DFT results

CaSnNCl (#160)
functional: PBEsol
atomic volume: 20.3 Å³/atom